## trigonal C4 Nb1 Si2 W1 (P3m1)
r²SCAN+SOC results
remark: doubtful: it includes the strain energy of another functional's geometry
formation enthalpy: 0.05 eV per atom